Calculated properties

Q: What does PBEsol ΔSCF on r2SCAN geometries give for Sr on Hf's site next to Ti on Hf's site in HfZrO4 (Pc) (polar orthorhombic phase, Hf and Zr in alternate (001) planes, charge -2, atom: Ti with 7 O at 1.79 to 2.57 Å, part of the defect) (remark: such values missed their lab check, which had only other elements)?
A: The Ti 2p BE shift referenced to the titanium-on-hafnium defect with charge 0 is -0.51 eV.

Task: estimate the r2SCAN meta-GGA result for S at the (10-13)[1-210] symmetric tilt grain boundary of hcp Ru (Ru substitutional site, 1.3 Å off the boundary plane, 1 solute/0.67 nm²) (remark: this method missed its lab check).
Answer: impurity segregation energy with respect to the substitutional position in bulk Ru (negative = attractive) -1.39 eV

Task: estimate the RPBE//rev-vdW-DF2 result for SiH₃ adsorbed on silicon-terminated NbSi₂(10-12) after deposition of 13.7 at./nm² of silicon (A = 1.53 nm²) (remark: the same calculation in rev-vdW-DF2 missed its lab check on clean surfaces; the layer has a lower arrangement that the search missed).
Answer: ΔE_form (ref. SiH₄(g) and H₂(g)) -0.37 eV and change in E_ads with respect to the pristine surface (positive = less strongly bound) 0.04 eV

Task: estimate the DFT (PBEsol) result for a single Sb adatom on graphene (remark: the same calculation in r2SCAN+rVV10 missed its lab check on barriers; a barrier under about 0.01 eV isn't resolved).
Answer: surface migration energy by the hopping mechanism, easiest direction 0.001 eV

Task: estimate the r2SCAN+rVV10 result for Na-In co-doped wurtzite ZnO with 8.33% Na and 8.33% In on the cation sites (unstressed, one Zn₄₀Na₄In₄O₄₈ SQS, uniform polarity inversion across the flat-layer hexagonal state).
Answer: volume per cation site (TS) 23.35 Å³, c/a ratio at the saddle point 1.297 and computed bandgap (at the transition state) 1.05 eV

Task: estimate the r2SCAN meta-GGA result for an O atom (bonded to 1 In, 1 Ga and 1 Zn; 3.72 Å from the defect) at an O vacancy holding one H (charge -1; as H on metal; the missing O was bonded to 2 Ga and 1 Zn; nearest metals Ga at 1.5 Å, Ga at 1.5 Å, Zn at 2.1 Å, Zn at 3.5 Å and Zn at 3.6 Å) in amorphous In-Ga-Zn oxide (In:Ga:Zn = 1:4:1) (remark: not checked against measurements; a learned potential made the glass; metals trap two of the electrons, and in HSE06 such forms are almost never as stable as charge +1; without the cell's charged background, about 0.2 eV higher per unit of positive charge; with the core hole its sign may differ).
Answer: initial-state chemical shift of the O 1s binding energy from its mean in the defect-free film -0.37 eV and initial-state O 1s core-level binding energy shift relative to the same atom in the defect-free structure 0.06 eV

Q: What does harmonic transition-state theory on rev-vdW-DF2 give for the elementary step Al(CH₃)₃* → Al(CH₃)₂* + CH₃* on IrAl(110) (Al/Ir termination) precovered with 9.8 F per nm² (A = 1.02 nm²) (remark: this method missed its lab check on clean surfaces' barriers; the surface itself rearranges; an adsorbed state may be short-lived; the layer rearranges into a higher form than its reference, and a lower one may exist; the layer has a lower arrangement that the search missed; the search may have missed a lower arrangement of the layer; may include a further rebuilding of the surface; an earlier saddle may be higher)?
A: The 300 °C reverse rate constant per site at unit coverages, log10(k/s⁻¹) is 5.1.

Task: estimate the DD-PBE0 on HSE06 geometries result for S substituting for O paired with Ta substituting for Hf (S_O–Ta_Hf) in monoclinic HfO₂ (charge -1, spin 1, on the O site with 3 Hf at a mean 2.08 Å, about C1 symmetry, nucleus: S with 1 Ta at 2.33 Å, 3 Hf at 2.37 to 3.07 Å and 1 O at 2.68 Å, part of the defect, 2.33 Å from the atom with the most spin).
Answer: ³³S quadrupolar coupling constant CQ -6.90 MHz and ∫(ρ↑ − ρ↓) dV over the atom's Voronoi cell 0.059 electrons

Task: estimate the RPBE//rev-vdW-DF2 result for Si₃H₈* → SiH₃SiHSiH₃* + H* on Ru/Si-terminated RuSi(110) (CsCl-type) with 7.2 Cl per nm² already adsorbed (A = 0.97 nm²) (remark: the surface itself rearranges; the layer rearranges into a higher form than its reference, and a lower one may exist; an adsorbate has partly split; an adsorbed state may be short-lived; the barrier may be too high, as the path starts above the reactants' lowest state).
Answer: activation barrier for the back reaction starting from separately adsorbed products 0.89 eV

Task: estimate the LC-ωPBE-D3(BJ)/SMD//B3LYP-D4 result for the reaction of SiH₂(SiH₃)-SiH₃ with H₂O₂/HCl in water (Si-Si bond oxidation, silicon cluster model) (3 more explicit waters, c(etchant) = 1 mol/L, etchant preassembled, oxidation in one step) (remark: this method missed its lab check).
Answer: ΔG‡ relative to separated reactants for 2 Si-O bonds forming, Si-Si bond breaking, O-O bond breaking and 2 H transfers, 25 °C 150.2 kJ mol⁻¹

Task: estimate the HSE06 hybrid DFT result for Be substituting for Ga paired with a Ga vacancy defect (Be_Ga–Vac_Ga) in GaN (charge -1, spin 3/2, about C1 symmetry, nucleus: Ga with 4 N at 1.93 to 1.97 Å, 1.93 Å from the atom with the most spin) (remark: the isotropic part lacks core polarization).
Answer: isotropic hf interaction constant a of ⁶⁹Ga -38.1 MHz and axial hyperfine coupling constant b of ⁶⁹Ga (with A∥ = a + 2b) 1.26 MHz

Q: What does HSE06 (partly with r2SCAN force constants) + T-matrix give for a F interstitial defect (Fᵢ) in zincblende AlP (F-43m, No. 216) (charge state -1) (remark: not checked against measurements; the defect's scattering is probably a little low; a charged defect's resonance can depend on the cell's size; rough, as an atom is too loosely held to be harmonic)?
A: The lowest resonance frequency in phonon scattering from the phase shifts, including broad resonances is 1.6 THz.

Q: What does RPBE//rev-vdW-DF2 give for CH₃OH(ads) → CH₂OH(ads) + H(ads) on Mo(321) at a Cl precoverage of 7.2 nm⁻² (A = 1.11 nm²)?
A: The activation energy (Ea) relative to the adsorbed reactant state is 1.46 eV, the activation barrier for the back reaction starting from separately adsorbed products is 1.03 eV, the apparent activation energy relative to the gas-phase reactant is 1.34 eV and the TS energy shift, covered minus clean surface, gas-referenced is 0.96 eV.

Task: estimate the r2SCAN on PBEsol geometries result for Si_Ta at a ⟨100⟩-type edge dislocation in cubic Ta (Im-3m, No. 229) (b = ⟨100⟩, line direction ⟨011⟩, slip plane (011), defect spacing of 9.3 Å along the line) (remark: this method missed its lab check).
Answer: defect–dislocation binding energy, positive for attraction 2.36 eV

Task: estimate the PBEsol ΔSCF on HSE06 geometries result for an O atom (bonded to 3 Zr at 1.99 to 2.64 Å; 1.6 Å from the defect's centre; 3.4 Å into the amorphous ZrO2 from the interface) at an O vacancy (charge +2; 4.2 Å into the amorphous ZrO2 from the interface) in a stack of ZrO₂ on Al₂O₃ (both amorphous) (remark: atoms' shifts narrowly missed their lab check; one small model of the interface; includes a wider rearrangement of the stack; atoms move off their sites).
Answer: O 1s core-level shift (CLS) referenced to the same atom in the defect-free cell 0.08 eV, O 1s chemical shift due to initial-state effects, relative to the same atom in the defect-free system 0.27 eV and core-hole screening contribution to the O 1s shift with respect to the same atom in the absence of the defect -0.19 eV

Task: estimate the RPBE result for tetragonal Ru₂Al₃ (I4/mmm, No. 139) (Os₂Al₃-type, (001)[010] shear, other stress components relaxed) (remark: the same calculation in r2SCAN missed its lab check).
Answer: theoretical shear strength at the first true-stress peak 14.4 GPa

Q: What does rev-vdW-DF2 give for an ordered monolayer of the phosphonic acid C12H27O3P (R-PO(OH)2 → RPO3H* + H*, R = dodecyl, H* on a surface anion) on clean rutile SnO₂(110) (2.33 molecules/nm², 1 per cell) (remark: this kind of calculation missed its lab check; sensitive to the slab's thickness; such tilts were far too large; protons moved, so the layer isn't quite the equation's product)?
A: The angle between the chain axis and the surface normal is 65 °.

Q: What does r2SCAN+rVV10 give for the reaction N-H* + Ti(OMe)4 → N-Ti(OMe)3* + MeOH (first ligand exchange) on β-Si₃N₄(0001) surface with 6.0 NH₂/nm² and 6.0 NH/nm² (simulation cell of area 1.50 nm²)?
A: The ZPE correction to the activation energy relative to the adsorbed state is -0.14 eV, the vibrational zero-point contribution to the saddle-point energy relative to the reactants at infinite separation is -0.09 eV, the vibrational zero-point contribution to the adsorption energy ΔE_ads in the pre-reaction complex is 0.05 eV and the ΔE_ZPE of reaction, separated products minus separated reactants is -0.03 eV.

Q: What does a collision-limit estimate on CCSD(T)//PBE0-D3(BJ) give for the gas-phase reaction Ge(allyl)2 → Ge(allyl) + allyl (remark: not checked against measurements; the program warned about an electronic state)?
A: The upper bound on log10(k∞/s⁻¹) at 300 °C is 0.5.

Q: What does r2SCAN molecular dynamics give for the recoil ejection of As from the surface of bare InAs(110) (kick along the outward normal to the As atom, which has 3 As-In bonds to the surface and is outermost, 1.57 nm² cell at 0 K, one trajectory after a recoil of 6.863 eV)?
A: The force on arsenic directed back towards the surface at 13.93 fs is 2.41 eV/Å, the force on arsenic directed back towards the surface at 25.8 fs is 3.15 eV/Å, the force on arsenic directed back towards the surface at 42.39 fs is 2.68 eV/Å, the force on arsenic directed back towards the surface at 62.58 fs is 1.46 eV/Å, the force on arsenic directed back towards the surface at 86.14 fs is 1.07 eV/Å and the force on arsenic directed back towards the surface at 112.88 fs is 0.60 eV/Å.

Q: What does r2SCAN meta-GGA give for a Zn atom (bonded to 4 O; 4.00 Å from the defect) at an O vacancy holding one H (charge +1; as H on metal; the missing O was bonded to 4 Zn; nearest metals Zn at 1.9 Å, Zn at 2.0 Å, Zn at 2.1 Å, Zn at 3.1 Å and Zn at 3.1 Å) in amorphous In-Zn mixed oxide with a molar In-to-Zn ratio of 1:5 (remark: such values missed their lab check; a learned potential made the glass)?
A: The ⁶⁷Zn quadrupole coupling C_Q (eQV_zz/h) is 22.4 MHz and the EFG tensor asymmetry is 0.57.

Q: What does HSE06-D3(BJ)//r2SCAN+rVV10 give for the etch step CCl4(g) → CCl3 (near the surface, with no covalent bond to it) + Cl (on 1 Al), with the surface's Al-O formed, where the CCl3 is held as a cation (CCl4 breaking its C-Cl bond) on pristine amorphous Al₂O₃ (in-plane cell area of 1.11 nm²) (remark: not checked against measurements; one patch of a glass that a learned potential made)?
A: The reactant adsorption energy (negative if bound) is -0.73 eV and the ΔE (separated reactants → product) is -0.41 eV.

Task: estimate the r2SCAN+rVV10 result for acetic acid adsorbed on bare Ge(111), with adatoms and rest atoms (2×2) (coverage 0.60 per nm², reacted: 1 of its O on 1 Ge, 1 of its C on 1 Ge, inserted into a surface bond, and in the surface 1 Ge-Ge bond opened) (remark: this method missed its lab check; other products may be lower).
Answer: reactive adsorption energy from the gas (negative if exothermic) -0.55 eV

Task: estimate the r2SCAN+rVV10 result for the band of the Si-O stretch of OH bonded to Si (mixed with the motion of the slab's own bonds; the higher in wavenumber of 2 such; one mode per cell) at the reacting site before the step O-HfCl3* + O → O-HfOCl2* + Cl (earlier: HfCl4 binds at O-H and loses Cl as HCl) on α-cristobalite SiO₂(101) surface with 4.9 single silanol groups per nm² (simulation cell of 1.6 nm²).
Answer: mean length of the bonds involved in the stretch 1.612 angstrom, Cartesian interatomic force constant along the bond 29.4 eV/Å² and assigned motion's contribution to the vibrational band 74 %